{"compound": "MnCo", "space_group": "P-6m2", "system": "+1.5% uniaxial strain along [0001]", "method": "DFT (r2SCAN)", "V/N [Å³ per atom]": 10.2}
{"compound": "MgGeZn₂O₄", "space_group": "P3m1, trigonal", "system": "on the lattice of MgCdZn2O4", "method": "DFT-PBE", "remark": "without LO-TO splitting", "highest optical phonon frequency at Γ [1/cm]": 524}
{"compound": "TiGeO4", "space_group": "R-3m", "method": "DFT-PBEsol", "formation energy per atom [eV atom⁻¹]": -2.35}
{"compound": "MoWS₄", "space_group": "P6̄m2, hexagonal", "system": "+2% biaxial strain in the (0001) plane", "method": "PET-MAD-S 1.6+D3(BJ) (machine-learned potential)", "lowest optical-branch frequency at the BZ center (negative for an imaginary mode) [1/cm]": 31.70}
{"compound": "Ga₅AlP₆", "space_group": "C222, orthorhombic", "system": "+2.4% biaxial strain in the (001) plane", "method": "DFT (r2SCAN)", "longest center-to-vertex distance in the Ga coordination polyhedron [Å]": 2.386, "out-of-plane strain normal to (001) [%]": -2.130}
{"compound": "BaCaFeH₆", "space_group": "F4̄3m, cubic", "method": "SevenNet-0 (machine-learned potential)", "lowest optical-branch frequency at the BZ center (negative for an imaginary mode) [1/cm]": -78.20}
{"compound": "In₂SeS", "space_group": "P1̄, triclinic", "method": "r2SCAN+D3(BJ)", "conduction-band effective mass [mₑ]": 0.27}
{"compound": "NbNi₉Zn₂", "space_group": "P4/mmm, tetragonal", "method": "PET-OMat-S (machine-learned potential)", "incompressibility [GPa]": 181}
{"compound": "Ta3Nb2C5", "space_group": "C2/m", "system": "+2.4% biaxial strain in the (010) plane", "method": "AM05", "electronic DOS in a window of about ±0.2 eV centered on the Fermi energy [states/eV per atom]": 0.344}
{"compound": "Ga₅AlP₂As₄", "space_group": "R3, rhombohedral", "system": "at 2 GPa", "method": "HSE06@PBE", "calculated energy gap [eV]": 1.73}
{"compound": "HfVO₄", "space_group": "P2₁/c, monoclinic", "method": "DFT-PBEsol", "largest atomic spin magnetic moment [μ_B]": 0.972}
{"compound": "BaPbTiSnO₆", "space_group": "P4₂/mmc, tetragonal", "system": "-0.8% uniaxial strain along [001]", "method": "DFT-PBE", "remark": "doubtful", "directionally averaged hole effective mass (harmonic mean) [mₑ]": 1.607}